Calculated properties

## CuIn3RhY3Zn (P-62c, #190)
PBEsol results
N(E) within ~0.4 eV of EF: 0.579 states/eV per atom

## AlIn2Mn5 (I4/mmm, #139)
MACE-MPA-0 (machine-learned potential) results
remark: doubtful: it relaxed to a cell whose proportions differ from the given one's by over 8%
C44: 89.36 GPa
Poisson's ratio from the Hill-averaged bulk and shear moduli: 0.288
longitudinal wave speed cL in a polycrystal: 4.829 km s⁻¹
polycrystalline transverse sound velocity: 2.634 km s⁻¹
Debye temperature (elastic): 354.7 K